crystal; case; functional; remark; mean Bader charge before modification of surface Hf bonded to 1 F of the added atoms [e]; ⟨q_Bader⟩ after modification, surface Hf coordinated by 1 added F [e]; pre-modification average Hf–O back-bond distance (bonds that remain unbroken) at surface Hf sites that bind 1 added F [Å]; post-modification average Hf–O back-bond distance (unbroken bonds) at surface Hf sites with 1 added F [Å]
initially bare monoclinic HfO2(-111), after adsorbing 5.3 HF per nm²; 1.31 nm² cell; r2SCAN+rVV10; a rebuilt layer, which a real surface needn't reach; 2.69; 2.74; 2.153; 2.139